Calculations on rhombohedral ordered Ga0.2Al0.8P in R3m with MACE-MPA-0 (machine-learned potential) yield a heat of formation of -0.59 eV/atom.

Calculations on a neutral O vacancy in PbGeO3 in R-3c (40-atom cell) with GGA-PBEsol yield a mean radial shift ⟨Δr⟩ of the defect's first neighbours (negative if inward) of 0.041 Å and a largest host-atom relaxation distance of 0.246 Å.

Calculations on orthorhombic ordered TiSi0.5Ge0.5 in Pmmm with GGA-PBE yield a density of states N(E) averaged over approximately E_F ± 0.4 eV of 0.656 states/eV per atom.

Calculations on orthorhombic ordered Si0.5Ge0.5 in Imm2 with HSE yield a theoretical minimum vertical band gap of 0.989 eV.

With RPBE, we obtain for the (100) surface of CdZn4SSe4 in Imm2 (8.0 Å film) a conduction band minimum below the vacuum level of 3.64 eV.

Calculations on the (111) surface of cubic diamond (carbon) (H-passivated thin film, t = 4.1 Å) with GGA-PBE yield a valence band maximum below the vacuum level of 4.09 eV.

With GGA-PBEsol, we obtain for orthorhombic Ge2NbTiO8 in C222 a maximum spin magnetic moment on a single atom of 0.236 Bohr magnetons.

Calculations on substitutional germanium on the gallium site in orthorhombic GaIn3PSb3 in Pmm2 (1 out of 4) with GGA-PBEsol yield a length of lattice vector a of 4.428 Å, a unit-cell parameter b of 4.449 Å, a c-axis length of 12.53 Å, a ⟨d_NN⟩ (dopant site, 4-fold coordination) of 2.706 Å and a change in average atomic volume of 0.715 %.

Calculations on the (010) surface of monoclinic AlGaNP in Cm (8.7 Å thick film) with PBE+D3 (remark: doubtful: it includes the strain energy of another functional's geometry) yield a specific surface energy of 0.92 J m⁻².

With GGA-PBE, we obtain for rhombohedral VTa2B6 in R-3m a V/N of 8.8 Å³/atom.

Calculations on orthorhombic In2AlN3 in Cmc2_1 with r²SCAN yield a V/N of 13.6 Å³/atom.

Calculations on tetragonal AuNa2KO in P4/mmm with GGA-PBEsol yield a V/N of 22.0 Å³/atom.